Calculated properties

Calculations on Br on Se's site in GeAsSe in Pnna with G0W0 from r2SCAN + r2SCAN+rVV10 relaxation energies (remark: not converged with the cell's size; not checked against measurements) yield a transition level above valence band (+1/-1) of 1.66 eV.

Calculations on Al2Y in Fd-3m (averaged over orientations, single crystal with fully diffuse surfaces) with PBEsol + a Boltzmann size-effect model (remark: not checked against measurements; its bulk resistivity comes from a calculation that missed its lab check) yield a thin-film resistivity at 295 K (5 nm thick) of 52.6 μΩ cm, a thin-film resistivity at 295 K (10 nm thick) of 43.3 μΩ cm, a thin-film resistivity at 295 K (20 nm thick) of 38.6 μΩ cm and a thin-film resistivity at 295 K (50 nm thick) of 35.8 μΩ cm.

With r2SCAN with semicore states, we obtain for an O atom (bonded to 3 Ga at 1.83 to 1.97 Å) in Ga2O3 (amorphous) (defect-free, melt-quenched sample 1) (remark: such values missed their lab check; a learned potential made the glass) a quadrupole coupling C_Q of ¹⁷O of 5.46 MHz.

Calculations on a Zn atom (bonded to 4 O; to 5 O without the defect; 2.54 Å from the defect) at interstitial H (charge -1; as a hydroxyl; nearest metals Ga at 2.3 Å, Zn at 2.5 Å, Zn at 2.6 Å, In at 3.0 Å and Zn at 3.1 Å) in amorphous InGaZnO4 (cooled at 3 K/ps) with LAK on r2SCAN geometries (remark: such values missed their lab check; a learned potential made the glass; it may ionize in a larger cell; metals trap two of the electrons, and in HSE06 such forms are almost never as stable as charge +1) yield a quadrupole coupling C_Q of ⁶⁷Zn of -35.5 MHz.

With r²SCAN, we obtain for B interstitial at the Σ3 (112)[1-10] symmetric tilt grain boundary in CsCl-type NiAl (one segregated atom for every 0.80 nm² of boundary) (remark: not checked against measurements) a Rice-Wang change in the work of separation per solute atom (negative if embrittling) (solute at its most stable site on either fracture surface) of -0.62 eV, a change in the work of separation per area (solute at its most stable site on either fracture surface) of -0.12 J/m² and a free-surface segregation energy from an interstitial site in bulk NiAl (negative if bound) (solute at its most stable site on either fracture surface) of -2.45 eV.

Calculations on the reaction Ti(HN(CH3)2)(N(CH3)2)(NH)* → Ti(N(CH3)2)(NH)* + HN(CH3)2* on N/Ti-terminated TiN(100) with rev-vdW-DF2 yield a Ti-N distance in the transition state (breaking bond) of 2.90 Å, a magnitude of the transition state's imaginary frequency (rigid slab) of 109 cm-1, a net Bader charge on the adsorbate in the transition state of -0.23 e and a zero-point correction to the forward barrier of 0.00 eV.

Calculations on [Au(CH2N5)(H2O)](aq) (linear, singlet, ligand bound by 1 ring N; ligand, in any protonation state: 5-aminotetrazolate) with ωB97M-V/SMD//B3LYP-D4 with 12 explicit outer waters yield a total intrinsic atomic orbital charge on the outer waters of -0.07 e.

Calculations on the transition state of the gas-phase reaction Al(CH3CH(CH3)O)(CH3)2 + Si(NH2)4 → Al(NHSi(NH2)3)(CH3CH(CH3)O)(CH3) + CH4 (singlet path; second reactant: a molecular model of an amino group; surface modeled: silicon nitride) with ωB97X-D3(BJ) yield a Al-C distance (breaking bond) of 2.13 Å, a Al-C Mayer bond order (breaking bond) of 0.64, a H-N distance (breaking bond) of 1.35 Å, a H-N Mayer bond order (breaking bond) of 0.33, a Al-N distance (forming bond) of 1.91 Å and a Al-N Mayer bond order (forming bond) of 0.72.

With PBE0-D3(BJ), we obtain for the gas-phase reaction MoOCl3 → MoOCl2 + Cl a reaction enthalpy at 298 K of 325.8 kJ/mol and a reaction entropy at 298 K and 1 bar of 128 J/(mol K).

Calculations on wurtzite-type AlN with beryllium substituted on 25% and titanium on 25% of the cation sites (σ = 0, single SQS configuration, Al24Be12Ti12N48) with r2SCAN+rVV10 (remark: linear only in small strains) yield a longitudinal sound speed along c at open circuit of 8.35 km/s.

Calculations on one Cu ad-atom on Cu(100), θ_O = 1/4 with GGA-PBEsol (remark: not checked against measurements; the added element's arrangement is assumed) yield a hopping diffusion barrier in the easiest direction of 0.784 eV.

Calculations on the gas-phase reaction SiCpF3 → SiCpF2 + F with a collision-limit estimate on PBE0-D3(BJ) (remark: not checked against measurements) yield a log10 of an upper bound on the high-pressure rate constant in s⁻¹ (200 °C) of -53.8, a log10 of an upper bound on the high-pressure rate constant in s⁻¹ (300 °C) of -41.3 and a log10 of an upper bound on the high-pressure rate constant in s⁻¹ (400 °C) of -32.6.

Calculations on a T-phase (P42/nmc) Hf0.5Zr0.5O2 (001) film with 6 layers of metal ions and vacuum on both sides (hkl relative to a 3.6 Å × 3.6 Å × 5.2 Å cell, alternating Hf and Zr cation planes, each surface covered with 1 NH3 per 26 Å² cell) with r2SCAN+rVV10 (remark: not checked against measurements; the film left that phase as it relaxed, and what it became depends on the search) yield an effective coordination number in cation layer 1 (counted from the surface, mean of both faces) of 5.3, an effective coordination number in cation layer 2 (counted from the surface, mean of both faces) of 6.35 and an effective coordination number in cation layer 3 (counted from the surface, mean of both faces) of 6.5.

With PBE0-D3(BJ)//ωB97X-D3(BJ), we obtain for the gas-phase ion-pair formation e⁻ + AlMe2(NHMe) → AlMe2⁻ + NHMe⁺ (rearranged) + e⁻ (remark: not checked against measurements) a thermochemical threshold energy at 0 K of 9.45 eV.

With HSE, we obtain for an O vacancy near the interface of amorphous ZrO2 on amorphous Al2O3 (3.0 Å into the amorphous Al2O3 from interface 1, at a site bonded to 3 Al) (remark: one site in one model; the glass itself may hold the carrier; not converged with the cell's size; a lower structure may be missing; this method missed its lab check; includes rebonding) a mass-weighted displacement ΔQ between the charge states (+2/0) of 14.8 amu^½ Å.

With transition-state theory on HSE06-D3(BJ)//r2SCAN+rVV10, we obtain for HfCl4 adsorbed on a full inhibitor layer of butyltrihydroxysilane (bound by Si(nBu)(OH)3 + NH2* → SiC4H11O3* + NH3; 3.4 per nm²) on a-Si3N4 with 4.3 NH2/nm² and 4.3 NH/nm² (A = 1.16 nm² per cell) (remark: not checked against measurements; it binds more strongly between the inhibitors; one patch of a glass that a learned potential made; rates may be too high at low temperature; the slab has a lower form; with estimated vibrations) a Arrhenius activation energy of molecular desorption (250 °C) of 1.04 eV, a log10 of the rate constant of molecular desorption in s⁻¹ (150 °C) of 6.4, a log10 of the rate constant of molecular desorption in s⁻¹ (250 °C) of 8.7 and a log10 of the rate constant of molecular desorption in s⁻¹ (350 °C) of 10.4.

With r2SCAN-D4//ωB97X-D3(BJ), we obtain for the gas-phase ion-pair formation e⁻ + Ni(CO)3(N2) → Ni(CO)3⁻ + N2⁺ + e⁻ (remark: not checked against measurements) a thermochemical threshold energy at 0 K of 14.57 eV.

With scalar-relativistic Hartree-Fock, we obtain for a neutral Na atom interacting with a neutral Y atom in vacuum (most stable electronic state found, E = 0 for the dissociated atoms) (remark: not checked against measurements) an interaction energy (0.5 Å apart) of 903.3 eV, an interaction energy (0.6 Å apart) of 516.7 eV, an interaction energy (0.7 Å apart) of 301.6 eV, an interaction energy (0.8 Å apart) of 186.8 eV, an interaction energy (0.9 Å apart) of 123.2 eV and an interaction energy (1 Å apart) of 85.08 eV.

Calculations on InAs (F-43m) with C replacing 3.7% of the As atoms (6.6×10²⁰ cm⁻³) (dopants: neutral and periodic, lattice: undoped r2SCAN+rVV10, site symmetry: -43m) with r²SCAN (remark: not checked against measurements) yield a mean nearest-neighbor distance of C of 2.247 Å, a displacement of C from the lattice site of 0.00 Å and a mean nearest-neighbor distance of the replaced atom in the undoped host of 2.634 Å.

With ωB97X-D3(BJ), we obtain for gaseous Ga(OH)2 (name: dihydroxogallium) a Ga-O distance (center to ligand) of 1.798 Å and a O-Ga-O angle of 114 degrees.

With ωB97X-D3(BJ), we obtain for the gas-phase oxidative addition Rh(CH2CHCH2)(CO)2 + Si2H6 → Rh(CH2CHCH2)(SiH3)2(CO)2 a Hirshfeld charge on the Rh in the first reactant of 0.16 e, a Si-Si distance (reacting bond in the second reactant) of 2.33 Å, a Si-Si Mayer bond order (reacting bond in the second reactant) of 0.95 and a Hirshfeld charge on the Si at the reaction site in the second reactant of 0.2 e.

With r2SCAN-D4/SMD//B3LYP-D4, we obtain for Si–Ge bond oxidation by aqueous H2O2/HCl in the SiH2(GeH3)-GeH3 cluster model of SiGe (extra explicit H2O: 3, etchant: 1 M and preassociated, oxidation: single-step) (remark: this method missed its lab check; ωB97M-V's barriers for Ge and SiGe are far above those from measured etch rates) a Gibbs energy barrier at 25 °C (largest rise from the reactants or any minimum reached first) of 86.1 kJ/mol and a log10 of the Eyring rate per bond in s⁻¹ (25 °C, 1 mol/L of preassociated etchant) of -2.3.

Calculations on SiF3* → SiF2* + F* on the Si-terminated tetragonal MoSi2(112) surface with optB88-vdW//rev-vdW-DF2 (remark: not checked against measurements) yield a reaction energy (each species adsorbed separately) of 0.07 eV.

Calculations on the recoil ejection of SiF from the surface of Si(100)-(2×1):F with one F per dimer Si atom (center-of-mass impulse on SiF along the outward normal, with its Si atom 1.51 Å below the highest atom and 3 Si-Si bonds to the substrate, cell area 1.18 nm², T = 0 K) with r2SCAN molecular dynamics (remark: this method missed its lab check on differences between elements' cohesive energies; the threshold for a recoil of one of its atoms alone could be quite different) yield a threshold recoil energy of 8.19 eV and a ratio of the threshold recoil energy to the frozen-atom removal energy of 1.31.